Simulation summary

Compound & Symmetry & Case & Theory & Remark & Result \\
\hline
4H-SiC & P63mc & interstitial Ti, 4H polytype, charge +4, atom: Si with 4 C at 1.77 to 2.10 Å and 1 Ti at 2.34 Å, 2.3 Å from the defect & r2SCAN & - & QTAIM atomic charge of Si in the ground state 2.62 e; change in Si Bader charge relative to the perfect crystal -0.11 e \\
TiSi2 & Cmcm & free-standing 1.04 nm diameter [100] nanowire, 21 atoms per repeat, as Ti7Si14 & r2SCAN & this method missed its lab check on elements' work functions & Φ 4.54 eV \\
alpha-alumina & - & Mo interstitial defect, spin state with total moment 1 μB for defect charge +5 and 2 μB for defect charge +4 & HSE06 & the same atoms are lower as another defect; an unsure charge correction; such barriers missed their lab check, and real ones can be far lower & ΔE$_b$ for hole capture, q = +4 (classical, from potential energy curves along the configuration coordinate) 0.07 eV; E$_b$ (Marcus), hole capture, q = +4 0.08 eV \\
intermediate along the hydrolytic pathway breaking the Si-O bond of Si(OH)$_2$F-OSi(OH)$_3$ (cluster model for SiO$_2$) by water in aqueous medium & - & no further explicit waters, etchant at 1 mol/L, associative path; at this point: adduct & ωB97M-V/SMD//B3LYP-D4 & - & Wiberg index of the scissile Si–O bond to the leaving group 0.68; net atomic charge of the silicon centre from intrinsic atomic orbitals 1.96 e; intrinsic atomic orbital (IAO) charge of the departing oxygen -1.03 e \\